Computed values

- KNaLi$_2$Be$_4$Sb$_2$P$_2$ [Cm, no. 8]: DFT-HSE06 (remark: doubtful: it includes the strain energy of another functional's geometry) energy of mixing from KNaLi2Be4P4 and KNaLi2Be4Sb4 in the C2/m structure 29.67 meV/atom
- KNaLi$_2$Be$_4$SbP$_3$ [Cm, no. 8]: DFT-HSE06 (remark: doubtful: it includes the strain energy of another functional's geometry) energy of mixing from KNaLi2Be4P4 and KNaLi2Be4Sb4 in the C2/m structure 37.06 meV/atom